SevenNet-l3i5 (machine-learned potential) predicts that NaSn2AsBr2 (space group P-6m2) has a single-crystal elastic constant C44 of 5.85 GPa, a Hill-averaged Poisson ratio of 0.363, a longitudinal acoustic velocity (polycrystalline average) of 2.872 km/s, a transverse acoustic velocity vT in polycrystalline form of 1.333 km/s and a Debye temperature derived from elastic moduli of 144.0 K.
MACE-MPA-0 (machine-learned potential) gives La2FeAlO6 (space group P4/mmm) a single-crystal elastic constant C44 of 107.5 GPa, a Hill-averaged Poisson ratio of 0.259, a longitudinal acoustic velocity (polycrystalline average) of 6.922 km/s, a transverse acoustic velocity vT in polycrystalline form of 3.948 km/s and a Debye temperature derived from elastic moduli of 575.8 K.
PET-OMat-S (machine-learned potential) predicts that HgZn2SeTe2 (space group P3m1) has a single-crystal elastic constant C44 of 3.97 GPa, a Hill-averaged Poisson ratio of 0.386, a longitudinal acoustic velocity (polycrystalline average) of 2.957 km/s, a transverse acoustic velocity vT in polycrystalline form of 1.272 km/s and a Debye temperature derived from elastic moduli of 137.9 K.
PET-MAD-S 1.6 (machine-learned potential) predicts that MgGa2GeN4 (space group I-4) has a single-crystal elastic constant C44 of 148.5 GPa.
MACE-MPA-0+D3(BJ) (machine-learned potential) gives LuGa2AlO6 (space group R3) a single-crystal elastic constant C44 of 81.08 GPa, a Hill-averaged Poisson ratio of 0.304, a longitudinal acoustic velocity (polycrystalline average) of 6.505 km/s, a transverse acoustic velocity vT in polycrystalline form of 3.451 km/s and a Debye temperature derived from elastic moduli of 529.2 K.
MACE-MPA-0 (machine-learned potential) gives Ir2CoPdSi8 (space group R-3m) a single-crystal elastic constant C44 of 37.00 GPa.
Stillinger-Weber (force field) gives CdHgSSe (space group P3m1) a single-crystal elastic constant C44 of 25.76 GPa, a Hill-averaged Poisson ratio of 0.287, a longitudinal acoustic velocity (polycrystalline average) of 3.782 km/s, a transverse acoustic velocity vT in polycrystalline form of 2.066 km/s and a Debye temperature derived from elastic moduli of 230.2 K.
EAM (force field) gives Fe2Pt3Ni3 (space group P4mm) a single-crystal elastic constant C44 of 97.19 GPa.
GGA-PBE gives Hg2SSe (space group P3m1) a single-crystal elastic constant C44 of 11.92 GPa, a Hill-averaged Poisson ratio of 0.360, a longitudinal acoustic velocity (polycrystalline average) of 2.971 km/s, a transverse acoustic velocity vT in polycrystalline form of 1.388 km/s and a Debye temperature derived from elastic moduli of 151.4 K.
SevenNet-l3i5 (machine-learned potential) gives TiMoN2 (space group P63/mmc) a single-crystal elastic constant C44 of 56.55 GPa.
MACE-MPA-0 (machine-learned potential) predicts that ZrV2N3 (space group I4/mmm) (remark: doubtful: the cell is unstable against strain in DFT) has a single-crystal elastic constant C44 of 17.37 GPa and a Hill-averaged Poisson ratio of 0.380.
Stillinger-Weber (force field) predicts that Hg3Zn3STe5 (space group P3m1) has a single-crystal elastic constant C44 of 16.39 GPa, a Hill-averaged Poisson ratio of 0.349, a longitudinal acoustic velocity (polycrystalline average) of 3.170 km/s, a transverse acoustic velocity vT in polycrystalline form of 1.525 km/s and a Debye temperature derived from elastic moduli of 165.8 K.